First-principles data

Compound  Symmetry  Functional  Remark  Result
Au2Mg5  Ibam  r²SCAN  -  average Bader volume per Mg atom 7.3 Å³; average Bader volume per Au atom 49.8 Å³
LiHP2O6  C2/c  r²SCAN  -  shortest H–O bond length 1.19 Å; shortest P–O bond length 1.46 Å; shortest Li–O bond length 1.87 Å
AlYO3  R-3c  r²SCAN  -  per-atom electron population of the occupied Y(4d) states 1.2; DOS-weighted average of E − E_VBM over occupied Y 4d states -2.71 eV; per-atom electron population of the occupied Al(3p) states 0.7; DOS-weighted average of E − E_VBM over occupied Al 3p states -3.98 eV; per-atom electron population of the occupied O(2p) states 5.1; DOS-weighted average of E − E_VBM over occupied O 2p states -2.30 eV
Au2Cs6HCl3  C2/m  HSE  -  calculated lowest direct bandgap 3.36 eV; bandgap calculated with spin–orbit coupling (SOC) 3.31 eV; calculated direct gap E_g,dir with spin-orbit coupling included 3.31 eV
C10H13CuN3O6  P-1  r2SCAN+rVV10  -  cell volume per atom 8.8 Å³/atom
PuCoAc2O8  P-1  HSE  -  calculated E_gap 2.05 eV
MoTe2O7  P21/c  HSE  -  calculated E_gap 4.04 eV
ErDy2Rb3O6  C2/m  HSE  4f levels left out  calculated lowest direct bandgap 5.19 eV